Simulation summary

Task: estimate the r2SCAN result for the (11-2) facet of Ba₃Sr₆Mg₆Cu₆As₄P₈ [No. 12].
Answer: surface energy σ 0.80 J m-2

Q: What does r2SCAN give for the (102) facet of Ag₂AlBSe₄ [No. 82]?
A: The surface energy σ is 0.37 J m-2.

Task: estimate the r2SCAN result for the (0001) facet of nickel aluminum arsenide Ni₅Al₄As₂ [No. 164] (no spin).
Answer: surface energy σ 0.07 J m-2

Q: What does r2SCAN give for the (110) facet of sodium zinc aluminum telluride NaZn₂AlTe₄ [No. 82]?
A: The surface energy σ is 0.30 J m-2.

Task: estimate the r2SCAN result for the (100) facet of RuTeSe [No. 61].
Answer: surface energy σ 0.99 J m-2

Task: estimate the r2SCAN result for the (01-12) facet of cobalt aluminum silicide Co₄Al₅Si [No. 156].
Answer: surface energy σ 1.99 J m-2

Task: estimate the r2SCAN result for the (211) facet of CsCl-type RhIn.
Answer: surface energy σ 1.36 J m-2

Task: estimate the r2SCAN result for the (010) facet of Y₃Ni₁₃Ru₂ intermetallic [No. 65].
Answer: surface energy σ 2.10 J m-2

Task: estimate the r2SCAN result for the (010) facet of rubidium tungsten oxide RbW₂O₆ [No. 65].
Answer: surface energy σ 0.27 J m-2

Task: estimate the r2SCAN result for the (010) facet of CoRuOsAu₂Al₄ [No. 63] (no spin).
Answer: surface energy σ 1.08 J m-2

Task: estimate the PBEsol result for the (10-11) facet of yttrium palladium boride Y₂Pd₆B [No. 166].
Answer: surface energy σ 1.34 J m-2

Task: estimate the r2SCAN result for the (0001) facet of Nb₃ReOs intermetallic [No. 166].
Answer: surface energy σ 3.08 J m-2

Task: estimate the r2SCAN result for the (110) surface of Sc6Ta2C7 [Fm-3m].
Answer: surface energy σ 1.93 J m-2

Task: estimate the r²SCAN+rVV10 result for the (100) facet of cubic perovskite RbPaO₃ (another cut) (remark: may be polar).
Answer: surface energy σ 1.53 J m-2

Task: estimate the r2SCAN result for the (10-11) surface of sudburyite (PdSb) [P63/mmc].
Answer: surface energy σ 0.78 J m-2

Q: What does r2SCAN give for the (100) facet of hafnium titanium germanide Hf₂TiGe₂ [No. 127]?
A: The surface energy σ is 1.91 J m-2.

Q: What does r2SCAN give for the (110) facet of full-Heusler Ru₂VGe?
A: The surface energy σ is 1.95 J m-2.

Task: estimate the r2SCAN result for the (001) facet of thorium iron aluminum silicide Th₄Fe₄AlSi₃ [No. 99].
Answer: surface energy σ 0.59 J m-2

Q: What does PBEsol give for the (001) facet of CsLaIr₄Ge₂Si₂ [No. 123] (another cut)?
A: The surface energy σ is 0.46 J m-2.

Task: estimate the r2SCAN result for the (11-20) facet of kappa-Hf₉Mo₄P.
Answer: surface energy σ 2.19 J m-2

Q: What does r2SCAN give for the (112) facet of D022 VPt₃ [No. 139]?
A: The surface energy σ is 1.90 J m-2.

Q: What does r2SCAN give for the (001) facet of FeGeSi₃₀ [No. 1] (no spin)?
A: The surface energy σ is 1.45 J m-2.

Task: estimate the r2SCAN result for the (01-15) facet of Ba₃B₂Te₆ [No. 167] (remark: perhaps lowered by a distortion).
Answer: surface energy σ 0.26 J m-2

Q: What does RPBE give for the (010) facet of Cs₂Pt₄Ge₃Si [No. 63]?
A: The surface energy σ is 0.19 J m-2.

Q: What does r²SCAN+rVV10 give for the (210) facet of titanium telluride TiTe₄ [No. 124]?
A: The surface energy σ is 0.38 J m-2.

Q: What does r2SCAN give for the (001) surface of Mg11Zn4CrS16 [I4/mmm]?
A: The surface energy σ is 0.40 J m-2.

Q: What does r2SCAN give for the (311) surface of Ca4MgNi [F-43m] (no spin)?
A: The surface energy σ is 0.63 J m-2.

Task: estimate the PBEsol result for the (001) facet of Ba₃NTe [No. 63].
Answer: surface energy σ 0.32 J m-2

Q: What does PBEsol give for the (10-1) facet of Ca₄ScGaAl₂O₁₀ [No. 14]?
A: The surface energy σ is 1.38 J m-2.

Task: estimate the r²SCAN+rVV10 result for the (210) facet of thallium indium chloride TlInCl₂ [No. 99] (remark: perhaps lowered by a distortion).
Answer: surface energy σ 0.28 J m-2

Task: estimate the r²SCAN+rVV10 result for the (10-14) facet of potassium sodium bismuth telluride K₃Na₃Bi₇Te₁₄ [No. 148].
Answer: surface energy σ 0.40 J m-2

Task: estimate the r²SCAN+rVV10 result for the (0001) surface of Cs2Cu3Au3S4 [P-3m1] (another cut) (remark: may be polar).
Answer: surface energy σ 0.58 J m-2